Computed values

rhombohedral RbBiS₂ (space group R3̄m, No. 166) was studied in r²SCAN shifted to the HSE06 gap with spin–orbit coupling, where its computed onset energy in excess of the band gap E_g equals 0.45 eV, its direct absorption onset at α = 10 μm⁻¹ equals 2.26 eV, its optical absorption coefficient for vertical transitions at a wavelength of 589 nm equals 3.2 per μm and its ideal solar cell efficiency η (thickness L = 0.5 μm, direct absorption) equals 17.2 %.
trigonal KNaThF₆ (space group P3̄, No. 147) was studied in r²SCAN with spin–orbit coupling, where its valence-band spin splitting Δ_v equals 0.00 meV, its VB spin-splitting coefficient α equals 0.00 eV Å, its magnitude of the conduction-band spin splitting equals 0.00 meV and its spin-splitting parameter α of the conduction band equals 0.00 eV Å.
Within DFT (r2SCAN), tetragonal Ba₂In₇Si (space group P4̄m2, No. 115) is found to have an EFG V_zz (Ba) of 1.72 ×10²¹ V/m², an electric field gradient asymmetry η at the barium nucleus of 0.46, a Ba quadrupolar coupling constant C_Q (absolute value) of 9.80 MHz, a frequency of the uppermost Ba NQR line of 5.08 MHz, an EFG V_zz (Si) of -3.89 ×10²¹ V/m² and an electric field gradient asymmetry η at the silicon nucleus of 0.00.
rhombohedral Ba₄Nb₂WO₁₂ (space group R3m, No. 160) was studied in hybrid DFT (HSE06), where its computed bandgap energy equals 4.18 eV.
Within DFT (r2SCAN), tetragonal ZrPtGa₅ (space group P4/mmm, No. 123) is found to have a bare plasma frequency ω_pl of 5.63 eV, a root mean square (RMS) electron velocity on the Fermi surface of 7.45 ×10⁵ m/s, an interconnect figure of merit ρλ of 12.3 ×10⁻¹⁶ Ω m², a minimum plasma frequency of 4.12 eV, an ω_p,max of 6.25 eV and a product of resistivity and electron mean free path along the most favourable axis of 10.1 ×10⁻¹⁶ Ω m².
tetragonal FePt₉Sn₂ (space group P4/mmm, No. 123) was studied in DFT (r2SCAN), where its total DOS at the Fermi energy calculated with SOC equals 0.41 per eV per atom.
Within r²SCAN+rVV10 shifted to the HSE06 gap, monoclinic Na₂Sc₂ZrSe₆ (space group C2/m, No. 12) is found to have a computed onset energy in excess of the band gap E_g of 0.81 eV, a direct absorption onset at α = 10 μm⁻¹ of 2.63 eV, an optical absorption coefficient for vertical transitions at a wavelength of 589 nm of 0.00 per μm and an ideal solar cell efficiency η (thickness L = 0.5 μm, direct absorption) of 7.2 %.
Within r²SCAN+rVV10, monoclinic K₂UNp₂Te₆ (space group C2/m, No. 12) is found to have a uranium site moment of 2.31 Bohr magnetons and a neptunium site moment of 3.77 Bohr magnetons.
orthorhombic Ca₈Pd₂Au₃ (space group Cmmm, No. 65) was studied in DFT (r2SCAN), where its imaginary part of the interband dielectric function at 0.5 eV equals 72, its imaginary part of the interband dielectric function at 0.75 eV equals 53, its imaginary part of the interband dielectric function at 1 eV equals 36, its imaginary part of the interband dielectric function at 1.25 eV equals 31, its imaginary part of the interband dielectric function at 1.5 eV equals 21 and its imaginary part of the interband dielectric function at 2 eV equals 7.3.
Ni2CoGe (space group I4/mmm) was studied in DFT (r2SCAN), where its magnetic moment equals 0.51 μB per atom.
Within DFT (r2SCAN), monoclinic La₅Pd₅Pt₂ (space group C2/m, No. 12) is found to have a g(E_F) of 0.63 per eV per atom.
ScMnFeC2 (space group I-4m2) was studied in DFT (r2SCAN), where its saturation magnetization equals 0.61 T and its Fermi-level spin polarization equals 1 %.
half-Heusler ZrCoSn was studied in DFT (r2SCAN), where its average Bader volume per Zr atom equals 15.5 Å³, its average Bader volume per Co atom equals 17.6 Å³ and its average Bader volume per Sn atom equals 25.3 Å³.
Within hybrid DFT (HSE06), monoclinic K₂NpBr₄Cl₂ (space group C2/m, No. 12) is found to have a computed bandgap energy of 3.34 eV.
TaCoIrAl (space group F-43m) was studied in DFT (r2SCAN), where its modulus of elasticity in shear equals 102 GPa, its elastic modulus equals 266 GPa, its Poisson ratio equals 0.31, its mass per unit volume equals 13.3 g cm⁻³, its inverse volume compressibility equals 236 GPa and its universal anisotropy index (5G_V/G_R + K_V/K_R − 6) equals 1.0.
RbBaPuBr6 (space group P-31c) was studied in r²SCAN+U, where its energy separation between the spin-up and spin-down valence band maxima equals 1.13 eV and its energy of the other spin channel's band edge above the conduction band minimum equals 1.70 eV.